At the PBE level, TiZrPb₂O₆ in Pmm2 (remark: doubtful) shows an orientationally averaged effective hole mass (harmonic average) of 0.582 m_e.